Computed values

Q: What does DFT (PBEsol) give for hexagonal NiHf2AsP in P63/mmc, no. 194?
A: The electronic density of states near the Fermi level (within about 0.4 eV) is 0.242 states/eV per atom.

Task: estimate the DFT-LDA result for a (10-10)-oriented surface of rhombohedral ZnMg5 in R32, no. 155 (9.2 Å film).
Answer: electronic density of states near the Fermi level (within about 0.2 eV) 0.449 states/eV per atom

Task: estimate the r2SCAN meta-GGA result for tetragonal Pd2La2Ca in P4/mbm, no. 127.
Answer: unit-cell parameter a 8.072 Å and lattice parameter c 4.159 Å

Task: estimate the DFT (PBEsol) result for fluorine incorporated on the oxygen sublattice (6-fold site) in tetragonal NpNa4O5 in I4/m, no. 87 (1 in 15).
Answer: unit-cell parameter a 7.483 Å, lattice parameter c 4.674 Å, average bond length at the dopant site (6 nearest neighbors) 2.431 Å and change in cell volume per atom 0.654 %

Task: estimate the DFT (PBEsol) result for the (0001) surface of VMo4 in R-3m (4.5 Å film).
Answer: work function φ 3.81 eV

Task: estimate the mBEEF result for aluminum incorporated on the magnesium sublattice (next to 3 Ir and 5 Rh) in rhombohedral Rh3IrMg4 in R-3m, no. 166 (1 in 16) (remark: doubtful: it includes the strain energy of another functional's geometry).
Answer: energy of substitution -1.94 eV

Q: What does BEEF-vdW give for monoclinic Sn5S6 in C2/m, no. 12?
A: The computed band-gap energy is 0.42 eV.

Task: estimate the r²SCAN+SOC result for aluminum incorporated on the titanium sublattice in orthorhombic Ti2CaO4 in Cmcm, no. 63 (1 in 12).
Answer: energy of substitution 0.21 eV

Q: What does GW (G0W0 from r²SCAN) give for K3ScH6 in C2/m?
A: The computed band-gap energy is 6.12 eV.

Q: What does HSE06 hybrid DFT give for tetragonal CdPd2Ce2 in P4/mbm, no. 127?
A: The magnetic moment per atom is 0.42 μB/atom.

Task: estimate the PET-OMat-S (machine-learned potential) result for neutral antisite calcium on the zinc sublattice in orthorhombic ZnNi2Ca2 in Immm, no. 71 (40-atom cell, from the pure elements).
Answer: formation energy E_f 1.43 eV

Q: What does DFT-LDA give for a (110)-oriented surface of orthorhombic NiCoGe in Pmc21, no. 26 (10.0 Å film)?
A: The magnetic moment per atom is 0.19 μB/atom.